Compound; Symmetry; Case; Method; Remark; ε(0); lab value
Be2SeTe; I-42d, no. 122; -; r²SCAN+D3(BJ); -; 7.9; -
Cd3S2Se; R3m; -; r²SCAN; doubtful; 9.3; -
VAlO4; Cmcm, no. 63; -; r²SCAN; -; 9.1; -
TiZnAg2S4; I-4, no. 82; -; PBEsol; -; 12.8; -
NaAlSnTe4; I-4; -; r²SCAN; -; 9.0; -
KHClI; Pm; -; r²SCAN; -; 4.8; -
TiAuAgLi2S4; I222, no. 23; -; PBEsol; -; 9.0; -
InS; Pnnm; -; PBEsol; -; 18.8; -
Sr6Te5Se; C2/m, no. 12; -; PBEsol; -; 11.7; -
BiTeS; P1, no. 1; -; PBEsol; doubtful; 53.1; -
β-BeO; -; (110) in-plane biaxial strain of +4.5%, no out-of-plane cell relaxation; PBEsol; -; 8.1; unstrained BeO (P63mc): static permittivity 6.8 (ceramic)
In2BaSe2Te2; Cccm, no. 66; -; PBEsol; -; 12.9; -